Calculations on TiSiC₂ in P3m1 (+2% biaxial (0001) strain at constant perpendicular cell length) with DFT (PBE) yield a lowest ω_opt(Γ) (< 0 if imaginary) of 201.3 cm^-1.
Calculations on Nb3N2O3 in Cmc21 with MACE-MPA-0 (machine-learned potential) (remark: doubtful: it relaxed to a cell whose proportions differ from the given one's by over 8%) yield a shear modulus (VRH average) of 37.94 GPa and a Young's modulus (Voigt–Reuss–Hill average) of 104.3 GPa.